Formula  Space group  System  Theory  Remark  Vacuum work function [eV]
In5Ag4  -  (100)-oriented film, thickness ≈ 10 Å, Au substituted for the outermost In  TM  doubtful: the cells may differ in a second way, such as a distortion that only some of them made, so their differences needn't come from the stated change  4.22
Pd2AuBi  Fm-3m  (110) surface, 4.6 Å film  HSE06  -  4.40
Zn2Cu3Mg (10-10)  No. 194  7.2 Å slab  WC  -  3.97
Ir2Si (010)  No. 62  6.0 Å slab  HSE06  -  5.14